Formula	Symmetry	Method	Remark	ΔEf [eV per atom]
TiRuWN3	P-6, No. 174	GGA-PBEsol	-	-0.66
In3GaTeSe3	Pm, No. 6	r²SCAN	-	-0.54
Cu2TlBSe4	I-4	r2SCAN+SOC	-	-0.21
FrRb2I2Br	Cm	PET-MAD-S 1.6 (machine-learned potential)	-	-1.90
MgCd2Sc6In3	C2/m, No. 12	GGA-PBEsol	-	-0.39
Ti2Al	I4/mmm, No. 139	HSE	-	-0.31
Na2HgSiS2Se2	Fmm2, No. 42	DFT-LDA	-	-0.72
ScZn2Sb	I4/mmm, No. 139	r2SCAN+SOC	-	-0.29
LuScSi	I4/mmm, No. 139	r²SCAN	-	-0.69
WNbGe2Si2	Cm, No. 8	HSE	doubtful: it includes the strain energy of another functional's geometry	-0.28
ordered Mo0.5W1.5Ta	P2/m, No. 10	MACE-MPA-0 (machine-learned potential)	-	-0.09
ReGe	P213, No. 198	r2SCAN+SOC	-	0.20
CuAu2AsTe4	I-42m, No. 121	optB88-vdW	doubtful: it includes the strain energy of another functional's geometry	0.11
Rb3Ag2AuCl6	C2/m, No. 12	r²SCAN	-	-1.32
ScGa4AlN6	P3m1	PET-OMAD-S (machine-learned potential)	-	-0.91
MgCdZn2S4	Amm2, No. 38	GGA-PBEsol	-	-0.88
Hf4ZrS6Se4	P3m1, No. 156	rVV10	-	-1.53
InGaB2Sb4	Amm2, No. 38	r2SCAN+SOC	-	0.27
EuSrSb2As2	Pm, No. 6	HSE	doubtful: it includes the strain energy of another functional's geometry	-0.79
MoTaNbC3	P4mm, No. 99	HSE	-	-0.41
Ba2Ag5BiS6	C2/m, No. 12	r²SCAN	-	-0.89
CaAs2O6	C2/m	DFT-LDA	-	-1.75
Ti4MoV3C4	R3m, No. 160	AM05	doubtful: it includes the strain energy of another functional's geometry	-0.48
ScGaN2	P4/nmm	DFT-LDA	doubtful: it includes the strain energy of another functional's geometry	-1.31
Ge3TeSe8	R-3m, No. 166	rVV10	-	-0.04
AgCuIn2Se4	I-4	r2SCAN+rVV10+SOC	-	-0.51
Cu2InGaTe4	I-42m, No. 121	OFR2	-	-0.30
MgAg6Al	P-6m2	DFT-LDA	doubtful: it includes the strain energy of another functional's geometry	-0.13
Li2InCl3	Immm, No. 71	r2SCAN+SOC	-	-1.67
Sc2TiPtN	P4/mmm	GGA-PBEsol	-	-1.29
CsRb2LaI6	R3, No. 146	GGA-PBEsol	-	-1.69
CdAl2GeSbAs3	Cm, No. 8	WC	doubtful: it includes the strain energy of another functional's geometry	-0.18